Simulation summary

Q: What does a mean-field microkinetic model on RPBE//rev-vdW-DF2 (worse than guessing on published processes) give for thermal ALD of ZrSi2 on Si-terminated ZrSi2(021) (axes c < a < b) from Zr(N(CH3)2)4, then SiCl4, then H2 (doses: 10 Pa for 2 s then 100 Pa for 10 s then 100 Pa for 10 s, with 5 s purges) (remark: this model missed its lab check; growth from the precursor alone may be false; the model has no sink for the precursor's carbon, so any that stays limits growth; no growth of ZrSi2; that may be false, as this functional puts deposition too far uphill)?
A: The net Si growth per cycle at 100 °C is 0.00 atoms/nm², the net Zr growth per cycle at 100 °C is 0.00 atoms/nm², the net Si growth per cycle at 200 °C is 0.00 atoms/nm², the net Zr growth per cycle at 200 °C is 0.00 atoms/nm², the net Si growth per cycle at 300 °C is 0.00 atoms/nm² and the net Zr growth per cycle at 300 °C is 0.00 atoms/nm².

Q: What does TASK give for a V_O–F complex near the m-HfO$_2$(001)/a-SiO$_2$ interface (0.8 Å into the monoclinic HfO2 from interface 2) (remark: one site in one model; shallow levels aren't counted; includes a wider rearrangement of the stack)?
A: The q$_{stable}$ at E$_F$ = E$_{VBM}$ of monoclinic HfO$_2$ is 1 e and the thermodynamically stable charge q with E$_F$ at E$_C$ of monoclinic HfO$_2$ is -1 e.

Task: estimate the optB86b-vdW result for monolayer ZrS2 on a polar monolayer of α-In2Se3-type Al2Se3 (1×1 on 1×1 cells, the polar layer strained to fit, the polar layer's dipole away from ZrS2, which lies on its sixfold side) (remark: not checked against measurements).
Answer: valence band edge E$_v$ relative to the vacuum above the top surface -6.409 eV and conduction band minimum relative to the top vacuum level -5.480 eV

Q: What does PBE0-D3(BJ)//ωB97X-D3(BJ) give for the gas-phase dissociation TeMe(OtBu) → TeMe + OtBu (remark: not checked against measurements)?
A: The BDE(0 K) is 2.08 eV.

Q: What does r2SCAN+rVV10 on rev-vdW-DF2 geometries give for an ordered monolayer of the amine C4H11N (R-NH2 → RNH2*, R = butyl) on bare Al(111) surface (4.84 molecules per nm², 1 per cell) (remark: this kind of calculation missed its lab check; such changes were mostly too negative; a thicker slab binds a little more weakly)?
A: The change in work function after coating (Δφ) is -2.89 eV.

Q: What does RPBE//r2SCAN+rVV10 give for the etch step *Mg + *OH + HCl(g) + H2O(g) → *Mg-Cl + H2O(g) + H2O(g) (HCl turning OH into H2O, with H2O as the proton's relay) on MgO(111), hydroxylated, bridging OH at 13.1 per nm² (0.91 nm² cell) (remark: not checked against measurements; a higher saddle may lie on the way; a lower path may exist; the saddle covers only a later part of the step; the saddle may be that of another motion)?
A: The kinetic barrier relative to an intermediate state is 0.41 eV, the transition-state energy relative to the separated reactants is -0.64 eV and the overall E$_a$ (max. rise from any state to a later one, incl. desorption) is 0.80 eV.

Q: What does hybrid DFT (HSE06) give for Sn-on-Ga substitutional defect near the amorphous Al$_2$O$_3$/amorphous InGa$_3$Zn$_2$O$_8$ heterointerface (1.1 Å into the amorphous InGa3Zn2O8 from interface 1, at a site bonded to 4 O, Fermi level at the VBM of amorphous InGa3Zn2O8, against grey Sn and α-Ga) (remark: one site in one model; a hybrid's energy for a metal is a doubtful reference; not checked against measurements)?
A: The formation energy, charge state +1 is -1.39 eV.

Task: estimate the transition-state theory with Eckart tunneling on CCSD(T)//ωB97X-D3(BJ) result for the homogeneous gas-phase protolytic reaction between GeH$_3$NH$_2$ and NH$_3$ producing GeH$_2$(NH$_2$)$_2$ and H$_2$ (remark: the same calculation in ωB97M-V missed its lab check on rates; its basis overbinds saddles with such heavy atoms, so the barrier is probably too low).
Answer: log10 of the high-pressure-limit rate constant (cm³ molecule⁻¹ s⁻¹) at 100 °C -39.6, log10 of the high-pressure-limit rate constant (cm³ molecule⁻¹ s⁻¹) at 200 °C -34.2, log10 of the high-pressure-limit rate constant (cm³ molecule⁻¹ s⁻¹) at 300 °C -30.6 and log10 of the high-pressure-limit rate constant (cm³ molecule⁻¹ s⁻¹) at 400 °C -28.0

Task: estimate the transition-state theory on HSE06-D3(BJ)//r2SCAN+rVV10 result for the reaction Ga(CH3)3(g) + H* → Ga(CH3)2* + CH4(g) (exchange with a surface group; the two bonds swap partners) at a surface Sn atom next to Ge on (2×1) phase of H-covered Ge(001) (2.56 nm² cell) (remark: not checked against measurements).
Answer: common logarithm of the barrier-crossing frequency per free site, in s⁻¹, from the gas at 1 Torr and 300 °C -1.9, common logarithm of the barrier-crossing frequency per free site, in s⁻¹, from the gas at 1 Torr and 400 °C -1.5, common logarithm of the barrier-crossing frequency per free site, in s⁻¹, from the gas at 1 Torr and 500 °C -1.3, common logarithm of the rate constant in s⁻¹ for the adsorbed reactant to cross the barrier at 300 °C 5.2, common logarithm of the rate constant in s⁻¹ for the adsorbed reactant to cross the barrier at 400 °C 6.3 and common logarithm of the rate constant in s⁻¹ for the adsorbed reactant to cross the barrier at 500 °C 7.1

Q: What does harmonic transition-state theory on r2SCAN+rVV10//rev-vdW-DF2 give for transfer of the cyclic CCHCHCHCH ligand from adsorbed Mo(cyclo[CCHCHCHCH])(CH$_2$CHCH$_2$)(CO)$_2$ to the Mo(110) surface, giving Mo(CH$_2$CHCH$_2$)(CO)$_2$* and cyclo[CCHCHCHCH]* (remark: the same calculation in rev-vdW-DF2 missed its lab check on barriers; an adsorbate's ring lies on the surface, and has nearly left its metal)?
A: The base-10 logarithm of the forward reaction rate constant in s⁻¹ at 200 °C is 8.2, the base-10 logarithm of the forward reaction rate constant in s⁻¹ at 300 °C is 9.0 and the base-10 logarithm of the forward reaction rate constant in s⁻¹ at 400 °C is 9.6.

Task: estimate the result of a mean-field microkinetic model on rev-vdW-DF2 (worse than guessing on published processes) for Ir thermal ALD on Ir(100) with Ir(CH$_2$CHCH$_2$)$_3$ as the precursor and HCOOH as the co-reactant (doses: 10 Pa for 2 s then 100 Pa for 10 s, with 5 s purges) (remark: this model missed its lab check; the model has no sink for the precursor's carbon, so any that stays limits growth; self-limited growth, with solid C favoured).
Answer: net Ir growth per cycle at 300 °C 0.64 atoms/nm² and net Ir growth per cycle at 400 °C 0.57 atoms/nm²

Task: estimate the r2SCAN ΔSCF on r2SCAN+rVV10 geometries result for a surface Ga atom (bonded to 3 O, and to Mo of the adsorbate; level with the adsorbate-free surface's top heavy atom) beside intact adsorbed Mo(CO)6 on adsorbate-free β-Ga$_2$O$_3$(010) (coverage 0.73 per nm²) (remark: its lab check passed, but had no case like this; the surface is metastable, as it has a lower form).
Answer: Ga 2p3/2 binding energy shift relative to the substrate peak 0.78 eV, Ga 2p3/2 initial-state shift vs. the substrate line 1.33 eV and core-hole screening contribution to the Ga 2p3/2 BE shift relative to the substrate signal -0.55 eV

Task: estimate the DFT (r2SCAN) result for an O atom (bonded to 3 In and 1 Zn; 2.23 Å from the defect) at an O vacancy holding two H (charge +2; as one H on metal and a hydroxyl; the missing O was bonded to 2 In and 1 Zn; nearest metals In at 1.8 Å, Zn at 2.5 Å, Zn at 2.7 Å, In at 2.8 Å and Zn at 3.2 Å) in amorphous mixed oxide of indium, gallium and zinc in the atomic proportions 2:1:2 (remark: not checked against measurements; a learned potential made the glass; the structure isn't a minimum in HSE06; includes a lasting rearrangement of the glass; without the cell's charged background, about 0.2 eV higher per unit of positive charge; with the core hole its sign may differ).
Answer: initial-state contribution to the O 1s binding energy shift from the average over O atoms in the defect-free film 0.04 eV and defect-induced initial-state shift in the O 1s binding energy of the same atom -0.08 eV

Task: estimate the DFT (r2SCAN) result for C on Ge's site next to interstitial H in diamond-cubic Ge [Fd-3m] (at the measured lattice, charge 0, C3v symmetry, atom: the defect's H, with 1 C as neighbours).
Answer: highest local vibrational mode (LVM) frequency with only this atom allowed to move 2583 1/cm, single-atom vibrational frequency along the axis of intermediate stiffness with all other atoms frozen 913 1/cm and single-atom vibrational frequency in the softest direction with all other atoms frozen 913 1/cm

Task: estimate the harmonic transition-state theory on RPBE//rev-vdW-DF2 result for the dissociation of adsorbed H$_2$ into 2 adsorbed H on Al/Ni-terminated NiAl(110) precovered with I at 7.5 atoms/nm² (0.94 nm² cell) (remark: getting through the layer probably has a higher barrier).
Answer: base-10 logarithm of the forward reaction rate constant in s⁻¹ at 200 °C 2.3, base-10 logarithm of the forward reaction rate constant in s⁻¹ at 300 °C 3.7, base-10 logarithm of the forward reaction rate constant in s⁻¹ at 400 °C 4.6, log10(k$_{rev}$/s⁻¹) at 300 °C, per site at unit coverages 10.4 and base-10 logarithm of the reaction probability per incident gas molecule at 300 °C, if not blocked by the layer -8.8

Q: What does r2SCAN+rVV10 on r2SCAN geometries give for gallium interstitial in amorphous Ta$_2$O$_5$ (charge +3, mean over cells) (remark: not checked against measurements; a learned potential made the glass)?
A: The overall barrier to travel 10 Å from the most stable position is 2.19 eV.

Task: estimate the r2SCAN-D4/SMD//B3LYP-D4 result for the Si–C cleavage reaction Si(OSiH$_3$)(OH)$_2$–CH$_3$ + 2 HF in water (cluster model of low-k OSG) (3 further explicit waters, etchant at 1 mol/L, its parts already together, associative path) (remark: this method missed its lab check; the change with temperature is unreliable).
Answer: log10 of the reaction rate per bond in 1/s from the Eyring equation at 80 °C with the preassociated etchant complex at 1 M -11.3

Task: estimate the DFT (r2SCAN) result for an O atom (bonded to 2 In and 2 Ga at 1.92 to 2.52 Å) in amorphous mixed oxide of indium, gallium and zinc in the atomic proportions 1:2:1 (defect-free, quenched sample 8) (remark: such values missed their lab check; a learned potential made the glass).
Answer: ¹⁷O quadrupole coupling C_Q (eQV_zz/h) -4.02 MHz and EFG tensor asymmetry 0.79

Task: estimate the r2SCAN+rVV10 result for a ferroelectric o-phase (Pca21) ZrO$_2$ (001) layer between two grounded W (110) contacts (8 cation planes thick, bcc W strained to fit the film, abrupt single-domain model, polarization counted from cubic fluorite, with 1/2 O removed and 1/2 N added for each outermost cation at its top interface, polarized toward the top interface) (remark: not checked against measurements).
Answer: electric field across the film thickness (negative when opposing the polarisation) -1.1 MV/cm

Task: estimate the r2SCAN+rVV10 result for the band of the umbrella of CH3 bonded to N (mixed with the antisymmetric deformation of CH3 bonded to N; 2 modes per cell) at the reacting site before the step NMe2* → MeN=CH2* + H* (earlier: NMe2 is adsorbed alone) on clean Ru(0001) surface (1.0 nm² cell).
Answer: relative contribution of the named vibration to the band 78 %

Q: What does DFT-PBEsol give for Hf$_{0.25}$Zr$_{0.75}$O$_2$ (polar orthorhombic Pca2₁) doped with Al on 12.5% of the cation sublattice and charge-balanced by vacancies on 3.12% of O sites (stress-free, one quasi-random Zr21Hf7Al4O62 cell, single domain, axis 1 the long one and 3 along the polarization as counted from fluorite) (remark: not checked against measurements; a more distorted form of the stress-free polar phase is lower; functionals disagree widely)?
A: The stress-form piezoelectric constant (e33) is -3.06 C m⁻².

Task: estimate the r2SCAN on HSE06 geometries result for chromium at the aluminum position (Cr$_{\mathrm{Al}}$) in wurtzite AlN (charge -2, spin 5/2, about C3v symmetry, nucleus: Al with 4 N at 1.88 to 1.89 Å, 5.1 Å from the atom with the most spin).
Answer: ²⁷Al quadrupolar coupling constant -0.49 MHz and Voronoi spin population of the atom 0.004 electrons

Task: estimate the rev-vdW-DF2 result for Zn_3 supported on single-layer h-BN (unreacted with the surface) (remark: the same calculation in r2SCAN+rVV10 missed its lab check).
Answer: energy of the heaped or upright form relative to the flat-lying form 0.13 eV

Q: What does HISS + one-dimensional multiphonon theory with HSE06 coupling give for tellurium at the oxygen position (Te$_{\mathrm{O}}$) in bixbyite In$_2$O$_3$ [Ia$\bar{3}$] (net spin 0 μB at charge +6 and 1 μB at charge +5, in a metastable form at charge +6) (remark: it has rearranged away from the named sites; a lower state was found; one charge is never the lowest (negative U); an unsure charge correction; one vibration describes it poorly; from an extrapolated curve; other routes probably dominate; such values missed their lab check badly, and real capture can be far faster)?
A: The direct multiphonon electron capture cross-section at 300 K, charge state +6 is 6.5e-16 cm².